Calculated properties

| formula | space group | case | functional | remark | result |
|---|---|---|---|---|---|
| V4In2CN | P-3m1 | P substituting for C, 1 in 4 | HSEsol | - | DOS near E_F (about ±0.4 eV) 0.440 states/eV per atom |
| Zn₆PdCo | P4/mmm | iron-for-palladium substitution, sublattice concentration 1/4 | PBEsol | - | substitution energy 1.32 eV |
| NiMo₂W₃ | Amm2 | - | PET-OMat-S (machine-learned potential) | - | lowest zone-center optical phonon frequency (negative if imaginary) 72.66 cm^-1 |
| NiTeS | P3m1 | atomically thin sheet, thickness of 4 layers | MGGAC | doubtful | workfunction 4.72 eV |
| Al₂Sc₄YN₇ | C2/m | - | mBJ | - | theoretical widest DOS gap near the Fermi level E_F 1.357 eV; theoretical energy gap between occupied and unoccupied states 1.357 eV |
| DyCuAs2 | P4/nmm | (100) surface, 3.9 Å film | BEEF-vdW | doubtful: it includes the strain energy of another functional's geometry | surface energy per unit area 0.85 J m⁻² |
| Al2PAs | P-6m2 | (11-20) surface, 10.9 Å film | MVS | - | workfunction 5.88 eV |
| PtPdTa₈ | P1̄ | - | revTPSS | doubtful: it includes the strain energy of another functional's geometry | formation enthalpy -0.17 eV atom⁻¹ |
| Pd₃HfSc₂Ge₃ | Amm2 | - | r2SCAN | - | length of lattice vector a 3.867 Å; lattice parameter b 11.70 Å; length of lattice vector c 6.772 Å; density 8.733 g cm⁻³; average nearest-neighbor distance 2.645 Å; minimum interatomic distance 2.561 Å |
| AlGaAsSb | P3m1 | germanium-for-antimony substitution (next to 4 Ga), sublattice concentration 1/9 | MACE-MPA-0 (machine-learned potential) | - | substitution energy 0.30 eV |
| BaIr4Ge6 | I-42m | (001) surface, 13.4 Å film | HSE06 | - | theoretical energy band gap 0.00 eV |
| AgAuCaSr | F4̄3m | (110) surface plane, 7.9 Å thin film | r2SCAN | - | theoretical energy band gap 0.00 eV |
| Ga₄AsSb₃ | Cm | neutral antimony interstitial, vs. pure elements, 32 atoms/cell | r2SCAN | doubtful | formation energy 3.60 eV |
| Y₂Cs₂S₃Te | P3m1 | (112̄0) surface plane, 4.1 Å thin film | r2SCAN+D3(BJ) | - | ionization potential 4.87 eV |
| PbYbLi | P6̄m2 | (112̄0) surface plane, 7.3 Å thin film | HSE06 | - | DOS near E_F (about ±0.2 eV) 0.328 states/eV per atom |
| Ni₃CuPdSc | R3m | - | PET-OMat-S (machine-learned potential) | - | volume 13.1 Å³ per atom |
| GeSiC2 | Ama2 | (100) surface, 10.6 Å film | PBEsol | - | workfunction 4.86 eV |
| Ag | Fm-3m | W substituting for Ag, 1 in 27 | r2SCAN | doubtful | substitution energy 4.04 eV |
| In2GaN3 | R3 | neutral Ga vacancy (site 2 of 2), 24-atom cell, from the pure elements | r2SCAN | - | formation energy 7.20 eV |
| Sc2Pt5Ge | Pbam | Hf substituting for Sc, 1 in 8 | MS-B86bl | - | DOS near E_F (about ±0.4 eV) 0.548 states/eV per atom |
| InCu₂BaS₄ | I4̄2m | - | EV93 | doubtful: the average over energy may be far from the value at the Fermi level itself, and can even change the other way | DOS near E_F (about ±0.4 eV) 0.351 states/eV per atom |
| WNi3 | I4/mmm | (100) surface, 8.9 Å film | mBEEF | - | workfunction 4.94 eV |
| TiSi₂ | P3₂12 | cadmium-for-titanium substitution, sublattice concentration 1/9 | r2SCAN | - | substitution energy 3.81 eV |
| TiAuAl2 | P4/mmm | neutral Ti vacancy, 32-atom cell, from the pure elements | optB88-vdW | doubtful: it includes the strain energy of another functional's geometry | formation energy 1.53 eV |